Simulation summary

HfW3Si3Ge [Pm] / MACE-MPA-0 (machine-learned potential) / softest optical mode frequency at q = 0 (negative if unstable): 36.45 cm⁻¹
zincblende SiC, +3% strain applied along the [110] axis / Vashishta (force field) / softest optical mode frequency at q = 0 (negative if unstable): 834.9 cm⁻¹
Ba2CaWO6 [I4/m] / PBEsol / softest optical mode frequency at q = 0 (negative if unstable): 40.71 cm⁻¹ / average high-frequency dielectric constant: 4.585 / orientationally averaged refractive index in the long-wavelength limit: 2.141 / linear birefringence (e-ray index minus o-ray index): 0.018
rhombohedral intermetallic Pt$_3$RhAl$_4$ [R3, No. 146] / MACE-MPA-0 (machine-learned potential) / softest optical mode frequency at q = 0 (negative if unstable): 86.51 cm⁻¹
half-Heusler TiCoAs [F-43m], at 2.5 GPa / PET-OMat-S (machine-learned potential) / softest optical mode frequency at q = 0 (negative if unstable): 251.3 cm⁻¹
tetragonal GaAl$_2$PAs$_2$ [I$\bar{4}$m2, No. 119] / PBE / softest optical mode frequency at q = 0 (negative if unstable): 82.78 cm⁻¹ / average high-frequency dielectric constant: 10.29 / orientationally averaged refractive index in the long-wavelength limit: 3.208
hexagonal Y$_2$STe$_2$ [P$\bar{6}$m2, No. 187] / MACE-MPA-0 (machine-learned potential) / softest optical mode frequency at q = 0 (negative if unstable): 32.85 cm⁻¹
alpha-CsCl, (111) in-plane biaxial strain of +1% / PBEsol / softest optical mode frequency at q = 0 (negative if unstable): 85.78 cm⁻¹ / average high-frequency dielectric constant: 2.959 / orientationally averaged refractive index in the long-wavelength limit: 1.720 / linear birefringence (e-ray index minus o-ray index): 0.006; vs lab value: unstrained CsCl (Pm-3m): electronic permittivity = 2.67; unstrained CsCl (cubic, Pm-3m): refractive index = 1.606 (single crystal, at 10000 nm, 298 K)
SnBi2Sb2Te7 [P-3m1], at 1.5 GPa / PET-OMat-S+D3(BJ) (machine-learned potential) / softest optical mode frequency at q = 0 (negative if unstable): 21.85 cm⁻¹
tetragonal Ca$_4$PBiO [I4mm, No. 107], (100) in-plane biaxial strain of -0.5% / PBE / softest optical mode frequency at q = 0 (negative if unstable): 77.51 cm⁻¹
cubic intermetallic CuCd [Pm$\bar{3}$m, No. 221], (001) in-plane biaxial strain of +0.5% / PET-OMat-S (machine-learned potential) / softest optical mode frequency at q = 0 (negative if unstable): 152.3 cm⁻¹
monoclinic ordered Ge$_{0.75}$Si$_{0.25}$ [C2/m, No. 12], (001) in-plane biaxial strain of -3% / Tersoff (force field) / softest optical mode frequency at q = 0 (negative if unstable): 111.0 cm⁻¹
indium nitride InN, (0001) in-plane biaxial strain of +0.5% / PBEsol / softest optical mode frequency at q = 0 (negative if unstable): 84.89 cm⁻¹
trigonal Gd$_2$O$_2$Se [P$\bar{3}$m1, No. 164] / SevenNet-l3i5+D3(BJ) (machine-learned potential) / softest optical mode frequency at q = 0 (negative if unstable): 95.74 cm⁻¹
monoclinic intermetallic PdNi [C2/m, No. 12] / MACE-MPA-0 (machine-learned potential) / softest optical mode frequency at q = 0 (negative if unstable): 63.64 cm⁻¹
epsilon-FeSi, +2% biaxial strain parallel to (111), zero out-of-plane strain / PET-MAD-S 1.6 (machine-learned potential) / softest optical mode frequency at q = 0 (negative if unstable): 196.9 cm⁻¹
orthorhombic tantalum ruthenium carbide TaRu$_3$C$_4$ [Cmmm, No. 65] / PET-OMAD-S (machine-learned potential) / softest optical mode frequency at q = 0 (negative if unstable): -208.6 cm⁻¹
monoclinic Si [C2/m, No. 12] / r2SCAN / softest optical mode frequency at q = 0 (negative if unstable): 96.83 cm⁻¹
rhombohedral thallium scandium oxide TlScO$_2$ [R$\bar{3}$m, No. 166] / LDA / softest optical mode frequency at q = 0 (negative if unstable): 34.66 cm⁻¹
Tl3SbS3 [R3m], +2.25% uniaxial strain along [11-20], other dimensions held / PBEsol / softest optical mode frequency at q = 0 (negative if unstable): 29.45 cm⁻¹
L10 NiZn [P4/mmm, No. 123], (001) in-plane biaxial strain of +1% / PET-MAD-S 1.6 (machine-learned potential) / softest optical mode frequency at q = 0 (negative if unstable): 230.7 cm⁻¹
Cd2Zn2S3Se [P3m1], +1.5% biaxial strain in the (0001) plane, other dimensions held / MACE-MPA-0 (machine-learned potential) / softest optical mode frequency at q = 0 (negative if unstable): 20.05 cm⁻¹
trigonal titanium vanadium aluminum carbide Ti$_3$V$_3$Al$_2$C$_4$ [P$\bar{3}$m1, No. 164] / PET-MAD-S 1.6 (machine-learned potential) / softest optical mode frequency at q = 0 (negative if unstable): 82.86 cm⁻¹
cubic ZrSi$_5$N$_8$ [F$\bar{4}$3m, No. 216] / GFN1-xTB (tight binding) / softest optical mode frequency at q = 0 (negative if unstable): 175.5 cm⁻¹